First-principles data

crystal; space group; functional; ρ [g/cc]; energy above the lowest-energy combination of other phases [meV per atom]; DOS at EF [per eV per atom]
La₂N₅Th₂Ti; Immm, No. 71; DFT (PBEsol); 8.89; 88; 0.21